First-principles data

Within SevenNet-l3i5 (machine-learned potential), a nanosheet of As<sub>2</sub>Sb<sub>2</sub>Br<sub>3</sub>Cl<sub>3</sub>I<sub>6</sub> is found to have a ΔE<sub>mix</sub> vs. isostructural 2D AsSbCl<sub>3</sub>I<sub>3</sub> and 2D AsSbBr<sub>3</sub>I<sub>3</sub> of 0.473 meV/atom.